| formula | space group | functional | result |
|---|---|---|---|
| NbV2Mn4Ga | I4/mmm | r2SCAN | density 7.22 g/cm³; energy above competing phases 80 meV/atom; cohesive energy 4.11 eV/atom; states at Fermi level 0.44 per eV per atom |
| RaTe3 | P-421m | r²SCAN+rVV10 | density 6.86 g/cm³; energy above competing phases -33 meV/atom; cohesive energy 3.35 eV/atom |
| Ra2SiO4 | C2/m | r2SCAN | density 7.37 g/cm³; energy above competing phases 71 meV/atom; cohesive energy 5.80 eV/atom |
| SrScO2 | C2/m | r2SCAN | density 3.69 g/cm³; cohesive energy 6.03 eV/atom; states at Fermi level 0.071 per eV per atom |
| Heusler Fe2VGe | - | PBEsol | density 8.60 g/cm³; energy above competing phases 8 meV/atom; states at Fermi level 0.60 per eV per atom |
| C15 NbCo2 | - | r2SCAN | density 8.99 g/cm³; energy above competing phases 15 meV/atom; cohesive energy 5.36 eV/atom; states at Fermi level 0.69 per eV per atom |
| MgIn2Ga | Pmm2 | r2SCAN | density 5.71 g/cm³; energy above competing phases 6 meV/atom; cohesive energy 2.44 eV/atom; states at Fermi level 0.26 per eV per atom |
| VRu2B | P21/m | r2SCAN | density 9.56 g/cm³; energy above competing phases 142 meV/atom; cohesive energy 6.18 eV/atom; states at Fermi level 0.59 per eV per atom |